Computed values

Formula; Space group; Functional; Average DOS within approximately ±0.2 eV of the Fermi level [states/eV per atom]
WMo₇; Cmmm, No. 65; PBEsol; 0.547